DFT results

| formula | system | theory | remark | result |
|---|---|---|---|---|
| non-crystalline In–Ga–Zn oxide with [In]:[Ga]:[Zn] = 3:1:2 | O atom (bonded to 4 In; 3.82 Å from the defect) at interstitial H (charge -1; as a hydroxyl; nearest metals In at 2.7 Å, In at 2.8 Å, In at 2.8 Å, Ga at 2.9 Å and Zn at 3.3 Å) | LAK on r2SCAN geometries | such values missed their lab check; a learned potential made the glass; it may ionize in a larger cell; metals trap two of the electrons, and in HSE06 such forms are almost never as stable as charge +1 | quadrupole coupling C_Q of ¹⁷O 1.86 MHz |
| InGaZnO4 with an amorphous structure | O atom (neighbours Zn at 1.99 Å (which has 4 O), In at 2.15 Å (4 O), In at 2.18 Å (5 O), In at 2.34 Å (6 O); 1.94 Å from the defect) at an O vacancy (charge +2; the missing O was bonded to 2 In and 2 Zn; nearest metals Zn at 2.0 Å, In at 2.2 Å, In at 2.5 Å, Zn at 2.6 Å and Ga at 3.1 Å) | HSE06 on r2SCAN geometries | such values missed their lab check; a learned potential made the glass; includes a lasting rearrangement of the glass | quadrupole coupling C_Q of ¹⁷O 3.09 MHz; field-gradient asymmetry η 0.18 |
| amorphous In-Ga oxide (In:Ga = 2:1) | O atom (bonded to 4 In; 3.50 Å from the defect) at an O vacancy holding one H (charge -1; as H on metal; the missing O was bonded to 2 In and 1 Ga; nearest metals In at 1.8 Å, In at 2.2 Å, Ga at 2.9 Å, Ga at 3.2 Å and Ga at 3.2 Å) | LAK on r2SCAN geometries | such values missed their lab check; a learned potential made the glass; it may ionize in a larger cell; metals trap two of the electrons, and in HSE06 such forms are almost never as stable as charge +1; the sign means little, as η is near 1 | quadrupole coupling C_Q of ¹⁷O -1.40 MHz |
| non-crystalline In–Ga–Zn oxide with [In]:[Ga]:[Zn] = 1:3:2 | O atom (bonded to 1 In, 1 Ga and 2 Zn; 2.97 Å from the defect) at interstitial H (charge -1; as H on metal; nearest metals In at 1.8 Å, Zn at 2.0 Å, In at 2.8 Å, Ga at 2.9 Å and Zn at 3.2 Å) | HSE06 on r2SCAN geometries | such values missed their lab check; a learned potential made the glass; usually not the lowest form at this charge | quadrupole coupling C_Q of ¹⁷O 3.16 MHz |
| amorphous In-Ga oxide (In:Ga = 1:5) | O atom (bonded to 3 Ga; 2.62 Å from the defect) at an O vacancy holding two H (charge 0; as two H on metals; the missing O was bonded to 3 Ga; nearest metals Ga at 2.0 Å, Ga at 2.0 Å, Ga at 2.5 Å, Ga at 3.2 Å and Ga at 3.6 Å) | LAK on r2SCAN geometries | such values missed their lab check; a learned potential made the glass; the sign means little, as η is near 1 | quadrupole coupling C_Q of ¹⁷O 3.58 MHz |
| non-crystalline In–Ga–Zn oxide with [In]:[Ga]:[Zn] = 4:2:3 | O atom (bonded to 2 In and 1 Ga; 2.78 Å from the defect) at an O vacancy holding one H (charge -1; as H on metal; the missing O was bonded to 3 In; nearest metals In at 1.7 Å, In at 2.1 Å, In at 2.3 Å, Ga at 3.0 Å and Zn at 3.1 Å) | r²SCAN | such values missed their lab check; a learned potential made the glass; it may ionize in a larger cell; metals trap two of the electrons, and in HSE06 such forms are almost never as stable as charge +1 | quadrupole coupling C_Q of ¹⁷O 4.78 MHz; field-gradient asymmetry η 0.54 |
| amorphous In2O3 | O atom (bonded to 4 In; 2.74 Å from the defect) at an O vacancy holding one H (charge -1; as H on metal; the missing O was bonded to 3 In; nearest metals In at 1.8 Å, In at 1.9 Å, In at 2.2 Å, In at 3.5 Å and In at 3.5 Å) | HSE06 on r2SCAN geometries | such values missed their lab check; a learned potential made the glass; it may ionize in a larger cell; metals trap two of the electrons, and in HSE06 such forms are almost never as stable as charge +1 | quadrupole coupling C_Q of ¹⁷O -2.86 MHz |
| non-crystalline In–Ga–Zn oxide with [In]:[Ga]:[Zn] = 1:1:4 | O atom (bonded to 1 In and 3 Zn; 3.90 Å from the defect) at interstitial H (charge -1; as a hydroxyl; nearest metals Zn at 2.4 Å, Zn at 2.5 Å, Ga at 2.5 Å, Ga at 2.8 Å and In at 3.2 Å) | HSE06 on r2SCAN geometries | such values missed their lab check; a learned potential made the glass; it may ionize in a larger cell; metals trap two of the electrons, and in HSE06 such forms are almost never as stable as charge +1; includes a lasting rearrangement of the glass | quadrupole coupling C_Q of ¹⁷O -3.47 MHz |
| In-Ga-O in the amorphous phase (In:Ga at. ratio 3:1) | O atom (bonded to 3 In; 2.96 Å from the defect) at an O vacancy holding one H (charge -1; as H on metal; the missing O was bonded to 3 In and 1 Ga; nearest metals Ga at 1.3 Å, In at 1.7 Å, In at 2.6 Å, In at 2.6 Å and In at 3.7 Å) | r²SCAN | such values missed their lab check; a learned potential made the glass; metals trap two of the electrons, and in HSE06 such forms are almost never as stable as charge +1 | quadrupole coupling C_Q of ¹⁷O 4.77 MHz; field-gradient asymmetry η 0.25 |
| In-Zn-O in the amorphous phase (In:Zn at. ratio 1:3) | O atom (bonded to 1 In and 3 Zn; 3.89 Å from the defect) at interstitial H (charge +1; as a hydroxyl; nearest metals Zn at 2.5 Å, In at 2.6 Å, Zn at 2.6 Å, Zn at 2.6 Å and Zn at 2.6 Å) | HSE06 on r2SCAN geometries | such values missed their lab check; a learned potential made the glass | quadrupole coupling C_Q of ¹⁷O 3.29 MHz |
| amorphous In-Ga-Zn oxide (In:Ga:Zn = 3:1:1) | O atom (bonded to 3 In and 1 Ga; 3.32 Å from the defect) at an O vacancy (charge +2; the missing O was bonded to 3 In; nearest metals In at 2.6 Å, In at 2.6 Å, In at 2.7 Å, In at 3.1 Å and In at 3.5 Å) | LAK on r2SCAN geometries | such values missed their lab check; a learned potential made the glass | quadrupole coupling C_Q of ¹⁷O -1.48 MHz |
| Ga-Zn-O in the amorphous phase (Ga:Zn at. ratio 1:5) | O atom (bonded to 1 Ga and 3 Zn at 1.92 to 2.08 Å), pristine structure from quench run 1 | HSE06 on r2SCAN geometries | such values missed their lab check; a learned potential made the glass | quadrupole coupling C_Q of ¹⁷O 2.15 MHz |
| non-crystalline In–Ga–Zn oxide with [In]:[Ga]:[Zn] = 2:1:1 | O atom (bonded to 1 Ga and 3 Zn; 3.52 Å from the defect) at an O vacancy holding two H (charge 0; as two H on metals; the missing O was bonded to 1 In, 1 Ga and 1 Zn; nearest metals Zn at 1.5 Å, Ga at 2.0 Å, In at 2.2 Å, Ga at 2.8 Å and Zn at 3.7 Å) | HSE06 on r2SCAN geometries | such values missed their lab check; a learned potential made the glass | quadrupole coupling C_Q of ¹⁷O 3.73 MHz |
| amorphous In-Ga oxide (In:Ga = 1:1) | O atom (bonded to 3 Ga at 1.86 to 1.89 Å), defect-free, quenched sample 4 | LAK on r2SCAN geometries | such values missed their lab check; a learned potential made the glass | quadrupole coupling C_Q of ¹⁷O 5.74 MHz |
| amorphous Ga-Zn oxide (Ga:Zn = 2:1) | O atom (bonded to 2 Ga and 1 Zn; 2.53 Å from the defect) at an O vacancy holding two H (charge +2; as one H on metal and a hydroxyl; the missing O was bonded to 3 Ga; nearest metals Ga at 1.6 Å, Ga at 2.0 Å, Ga at 2.3 Å, Zn at 3.1 Å and Ga at 3.2 Å) | HSE06 on r2SCAN geometries | such values missed their lab check; a learned potential made the glass | quadrupole coupling C_Q of ¹⁷O 5.85 MHz |
| non-crystalline In–Ga–Zn oxide with [In]:[Ga]:[Zn] = 10:1:1 | O atom (bonded to 4 In; to 3 In without the defect; 2.73 Å from the defect) at an O vacancy holding two H (charge 0; as two H on metals; the missing O was bonded to 3 In; nearest metals In at 1.7 Å, In at 2.3 Å, In at 2.3 Å, In at 3.1 Å and In at 3.6 Å) | r²SCAN | such values missed their lab check; a learned potential made the glass | quadrupole coupling C_Q of ¹⁷O 1.82 MHz; field-gradient asymmetry η 0.54 |